First-principles data

crystal; symmetry; system; theory; remark; result
baddeleyite (zirconia); -; substitutional strontium on the zirconium site adjacent to substitutional niobium on the zirconium site, lowest-energy configuration for each charge state; HSE06; "it may have changed its form; not checked against measurements"; formation energy at -2% (001) biaxial strain relative to the unstrained crystal, charge state -1, Fermi level at the valence band maximum 334 meV
rhombohedral LaAlO3; R-3c; Bi on Al's site, in its lowest form at each charge; HSE06; "rough, as the host's stress is far from linear; it may have changed its form; not checked against measurements"; "formation enthalpy change of the defect in charge state 0 with -2% equibiaxial strain in the (001) plane 1113 meV; formation energy change ΔE_form of the defect in charge state 0 (uniaxial stress ∥ [100], +1% strain) -138 meV"
4H-silicon carbide; -; substitutional beryllium on the silicon site adjacent to substitutional beryllium on the silicon site, lowest-energy configuration for each charge state; HSE06; "it may have changed its form; not checked against measurements"; "formation enthalpy change of the defect in charge state 0 with -2% equibiaxial strain in the (001) plane -351 meV; formation enthalpy change of the defect in charge state 0 with +2% equibiaxial strain in the (001) plane -18 meV"